crystal & case & functional & shortest Hf_ads–As_surf bond distance [Å] & largest change in hafnium-nitrogen bond length on adsorption [Å] & largest change in carbon-nitrogen bond length on adsorption [Å] \\
\hline
Hf(NMe2)4 adsorbed on GaAs(100)-(2×2), ending in As dimers with one H each & molecular adsorbate, areal density 0.78 nm⁻² & r²SCAN+rVV10 & 3.11 & 0.038 & -0.010 \\